First-principles data

Formula  Symmetry  Functional  Remark  Result
Yb2Pb  P63/mmc  r²SCAN  -  interband contribution to ε2 at 0.5 eV 39; interband contribution to ε2 at 0.75 eV 30; interband contribution to ε2 at 1 eV 25; interband contribution to ε2 at 1.25 eV 20; interband contribution to ε2 at 1.5 eV 17; interband contribution to ε2 at 2 eV 22
Tl₃PmDy₂Se₆  C2/m  HSE  4f levels left out  theoretical smallest valence-to-conduction band separation at the same k-point 2.18 eV; theoretical fundamental gap including spin–orbit effects 1.66 eV; theoretical smallest same-k valence-to-conduction gap with SOC 1.99 eV
Cu2IrO6  Pnnm  r²SCAN  -  C11 122 GPa; C12 58.0 GPa; C13 100 GPa; C22 201 GPa; C23 105 GPa; C33 328 GPa
Ag₂InGaTe₄  I4̄2m  r2SCAN+rVV10  -  mean Bader atomic volume of silver 25.0 Å^3; mean Bader atomic volume of indium 24.9 Å^3; mean Bader atomic volume of gallium 18.4 Å^3; mean Bader atomic volume of tellurium 40.1 Å^3
Ba₂TeS₄  P2₁/m  r2SCAN+rVV10  -  conduction-band effective mass 0.69 m_0
Ru₄ZnSi₃  P4/mmm  r²SCAN  -  C11 425 GPa; C12 209 GPa; C13 166 GPa; C33 443 GPa; C44 105 GPa; C66 150 GPa
Bi₃AsTe₃  P2₁/m  r2SCAN+rVV10  -  bulk modulus B0 29 GPa
Ti₆Nb₂Al  C2/m  r²SCAN  -  unscreened Drude ħω_p 2.58 eV; lowest principal unscreened plasma frequency 2.32 eV; lowest-energy plasmon 17.81 eV; LSPR quality factor −ε′/ε″ (λ = 633 nm) 0.20; solar-weighted absorptance of an optically thick sample 37 %; visible light transmission (VLT) through a 10 nm film 22 %
Sc₅W₂C₇  Cmmm  r²SCAN  -  interband ε2 averaged over 800–2500 nm 17
LaRh₃As  I4mm  r²SCAN  -  bulk modulus B0 154 GPa
TlNbO₄  P2/c  r²SCAN  -  modulus of elasticity in shear 48.7 GPa; E-modulus 132 GPa; Poisson's ratio 0.35; density 7.80 g/cm³; incompressibility K 147 GPa; universal anisotropy factor AU 0.36
Sc₄Mo₂Sn₃C₃  C2/c  r²SCAN  -  mean Bader atomic volume of scandium 10.4 Å^3; mean Bader atomic volume of molybdenum 15.8 Å^3; mean Bader atomic volume of tin 27.5 Å^3; mean Bader atomic volume of carbon 13.9 Å^3
cobalt metagermanate  C2/c  r2SCAN+U  -  theoretical direct-gap volume deformation potential aV 0.41 eV; fractional change in magnetic moment per fractional change in volume 0.02; incompressibility K 130 GPa
Ba₂Zn₃GaAl₄  P4̄m2  r²SCAN  -  interband contribution to ε2 at 0.5 eV 46; interband contribution to ε2 at 0.75 eV 27; interband contribution to ε2 at 1 eV 19; interband contribution to ε2 at 1.25 eV 14; interband contribution to ε2 at 1.5 eV 18; interband contribution to ε2 at 2 eV 21
CaInAlS₄  Cmcm  r²SCAN  -  hole eff. mass (a direction) 0.56 m_0; hole effective mass along [001] 3.0 m_0; hole effective mass along b 42 m_0
CeEuP₂  R3̄m  r2SCAN+rVV10  -  Fermi-level density of states 1.73 per eV per atom
V₂Sb  I4/mmm  r²SCAN  -  bulk modulus B0 89 GPa
P5N5Br10  P-1  r2SCAN+rVV10  -  3p orbital population per P atom (occupied states) 1.7; P 3p-band center vs. VBM (occupied states) -5.55 eV; 2p orbital population per N atom (occupied states) 4.4; N 2p-band center vs. VBM (occupied states) -3.04 eV; 4p orbital population per Br atom (occupied states) 5.2; Br 4p-band center vs. VBM (occupied states) -1.71 eV
Rb₃MnSc₂S₆  C2/m  HSE  -  theoretical smallest valence-to-conduction band separation at the same k-point 1.46 eV
LiSr2ReO6  I4/m  r²SCAN  -  electron density-of-states effective mass 2.2 m_0; Nc at 300 K 7.9e+19 cm^-3; splitting between the lowest and second-lowest conduction bands 0.77 eV; effective mass of holes 2.9 m_0; m*_DOS,h 11 m_0; effective valence band density of states (300 K) 8.9e+20 cm^-3
Li₄AgPu₃S₈  R3̄m  r²SCAN  -  Ag magnetic moment -0.05 μ_B; Pu magnetic moment 4.28 μ_B
C9H12N2O6  P1  r2SCAN+rVV10  -  mean atomic volume 8.2 A^3/atom
Ca(BF₄)₃  P6₃/m  r²SCAN  -  Ca 3d PDOS at EF (states/eV/Ca atom) 0.010; B 2p PDOS at EF (states/eV/B atom) 0.003; F 2p PDOS at EF (states/eV/F atom) 0.93
Y₄Te₅Se  C2/m  r2SCAN+rVV10  -  mean atomic volume 33.3 A^3/atom
Tl₂BaPaSe₄  P2/m  r2SCAN+rVV10  -  Pa magnetic moment 0.87 μ_B
Ca₄La₂Bi₃O₂  I4/mmm  r2SCAN+rVV10  -  plasma energy ħω_p 2.17 eV; root-mean-square Fermi velocity 4.21 ×10⁵ m/s; resistivity–mean free path product (ρλ) 46.4 ×10⁻¹⁶ Ω m²; plasma frequency along the direction where it is lowest 0.13 eV; maximum plasma energy ħω_p 2.66 eV; product of resistivity and electron mean free path along the most favourable axis 31.0 ×10⁻¹⁶ Ω m²
ReRh₂Pt₂  I4/mmm  r²SCAN  -  5d orbital population per Re atom (occupied states) 5.8; centre of gravity of the occupied Re 5d states with respect to the Fermi energy -3.62 eV; 4d orbital population per Rh atom (occupied states) 8.2; centre of gravity of the occupied Rh 4d states with respect to the Fermi energy -3.22 eV; 5d orbital population per Pt atom (occupied states) 8.9; centre of gravity of the occupied Pt 5d states with respect to the Fermi energy -3.35 eV
TlIO₂Cl₂  Cmcm  r2SCAN+rVV10  -  E_above_hull 117 meV per atom; cohesive energy 2.57 eV per atom; density 4.76 g/cm³; formation enthalpy with spin-orbit coupling -0.509 eV per atom
ZnIn₄  I4/mmm  r²SCAN  -  mean Bader atomic volume of zinc 18.2 Å^3; mean Bader atomic volume of indium 25.3 Å^3
Cu₇ZnSi₂  I4/mmm  r²SCAN  -  real part of the dielectric function at 633 nm -19; dielectric loss factor ε″ at 633 nm wavelength 8.0
DyAgZrS₄  Imma  r²SCAN  -  electron density-of-states effective mass 0.43 m_0; Nc at 300 K 7e+18 cm^-3; splitting between the lowest and second-lowest conduction bands 0.24 eV; effective mass of holes 0.57 m_0; m*_DOS,h 0.74 m_0; effective valence band density of states (300 K) 1.6e+19 cm^-3
CaEuCl₄  Cmmm  r2SCAN+rVV10  -  E_above_hull 58 meV per atom; cohesive energy 4.41 eV per atom; density 3.08 g/cm³